tellurantimony (Sb2Te3), substitutional Si on the Te site (Si_Te) (3-fold site), 16.7% Si by HSE06 hybrid DFT => computed gap between the highest occupied and lowest unoccupied levels 0.000 eV
vanadium sulfide V5S8 in C2/m, #12, substitutional F on the S site (F_S) (site 2 of 3), 1 in 16 by r2SCAN meta-GGA => computed gap between the highest occupied and lowest unoccupied levels 0.000 eV
sodium scandium bismuth oxide NaSc2BiO6 in R3, #146 by HSE06 hybrid DFT => computed gap between the highest occupied and lowest unoccupied levels 3.286 eV
As4In7PSb2 in P1, #1, neutral P-on-As antisite (P_As) (site 4 of 4), 28-atom cell by HSE06 hybrid DFT => computed gap between the highest occupied and lowest unoccupied levels 0.108 eV
GeSb2Se2Te2 in Cm, #8, substitutional I on the Te site (I_Te) (next to 3 Ge and 3 Sb), 1 in 12 by rVV10 => computed gap between the highest occupied and lowest unoccupied levels 0.000 eV
MgZnO2 in P2/m, neutral F interstitial, 32-atom cell by HSE06 hybrid DFT => computed gap between the highest occupied and lowest unoccupied levels 0.000 eV
pyrite-type O2Pb, substitutional Sn on the Pb site (Sn_Pb), 1 in 16 by HSE06 hybrid DFT => computed gap between the highest occupied and lowest unoccupied levels 0.000 eV
skutterudite As3Ir, substitutional Pd on the Ir site (Pd_Ir), 1 in 8 by HLE17 => computed gap between the highest occupied and lowest unoccupied levels 0.000 eV
neptunium boride NpB6 in P4/mmm, #123, neutral missing B atom (v_B) (site 1 of 2), 28-atom cell by GGA-PBEsol => computed gap between the highest occupied and lowest unoccupied levels 0.000 eV
Lu2Sn2O7 in Fd-3m, Dy substituting for Lu, 1 in 8 by DD-PBE0 => computed gap between the highest occupied and lowest unoccupied levels 5.048 eV, total spin magnetic moment of the cell 5 μ_B, max. atomic spin moment ms 4.929 μ_B
zinc indium titanium oxide ZnIn2TiO6 in R3, #146, substitutional N on the O site (N_O) (3-fold site), 1 in 24 by HSE12 => computed gap between the highest occupied and lowest unoccupied levels 2.903 eV, total spin magnetic moment of the cell 1 μ_B, max. atomic spin moment ms 0.696 μ_B
indium chromium sulfide InCrS3, substitutional Sb on the S site (Sb_S) (next to 1 Cr and 2 In) in a sheet, 1 in 12 by HSE06 hybrid DFT (remark: doubtful: the moment doesn't fit the electron count, so bands are partly filled on this k-mesh) => computed gap between the highest occupied and lowest unoccupied levels 0.000 eV, total spin magnetic moment of the cell 12 μ_B, max. atomic spin moment ms 3.297 μ_B
indium gallium zinc oxide InGaZnO4 in R3m, #160, substitutional Co on the Ga site (Co_Ga), 1 in 4 by GGA-PBEsol => computed gap between the highest occupied and lowest unoccupied levels 0.368 eV
rock-salt SnSe in Fm-3m, Tl substituting for Sn, 1 in 16 by AM05 => computed gap between the highest occupied and lowest unoccupied levels 0.000 eV
chalcopyrite AgInTe2, substitutional Lu on the Ag site (Lu_Ag), 1 in 8 by GGA-PBEsol => computed gap between the highest occupied and lowest unoccupied levels 0.000 eV
intermetallic ScNbPt2Sn2 in Pmn21, #31, neutral Sc self-interstitial (Sc_i), 24-atom cell by DFT-LDA (remark: doubtful: the moment doesn't fit the electron count, so bands are partly filled on this k-mesh) => computed gap between the highest occupied and lowest unoccupied levels 0.000 eV
magnesium lead tin selenide MgPbSnSe3 in P3m1, #156, substitutional Ga on the Sn site (Ga_Sn), 1 in 4 by GGA-PBEsol => computed gap between the highest occupied and lowest unoccupied levels 0.000 eV
Al2As6BGa3 in P3m1, #156, neutral B-on-Ga antisite (B_Ga) (site 1 of 3), 48-atom cell by GGA-PBEsol => computed gap between the highest occupied and lowest unoccupied levels 0.048 eV
Bi3SSbTe5 in Cm, #8, neutral missing Te atom (v_Te) (site 3 of 5), 30-atom cell by PBEsol+D3(BJ) => computed gap between the highest occupied and lowest unoccupied levels 0.099 eV
In4SSe2Te in Pm, #6, substitutional Sn on the In site (Sn_In) (site 4 of 8), 1 in 16 by DFT-LDA => computed gap between the highest occupied and lowest unoccupied levels 0.000 eV
potassium vanadium oxide K3V5O14 in P31m, #157, substitutional P on the O site (P_O) (site 1 of 4), 1 in 28 by HSE06 hybrid DFT => computed gap between the highest occupied and lowest unoccupied levels 1.058 eV, total spin magnetic moment of the cell 1 μ_B, max. atomic spin moment ms 0.442 μ_B
CsKO in C2/m, neutral K interstitial, 36-atom cell by HSE06 hybrid DFT => computed gap between the highest occupied and lowest unoccupied levels 0.179 eV, max. atomic spin moment ms 0.020 μ_B
S5Se5Sn3Zr2 in P3m1, #156, substitutional Cl on the S site (Cl_S) (site 3 of 5), 1 in 15 by HSE06+D3(BJ) => computed gap between the highest occupied and lowest unoccupied levels 0.000 eV
As4In7P2Sb in P1, #1, neutral As-on-P antisite (As_P) (site 2 of 2), 42-atom cell by GGA-PBEsol => computed gap between the highest occupied and lowest unoccupied levels 0.000 eV